Simulation summary

DFT (r2SCAN) gives CuTbSb2 (space group #129) a mass per unit volume of 8.46 g/cc, an E_compound − E_competing phases of -2 meV/atom and a total DOS at the Fermi energy of 0.30 per eV per atom. DFT (r2SCAN) gives a (001) slab of Au4Sc4Ba (space group #129) a surface energy per unit area of 0.30 J m⁻².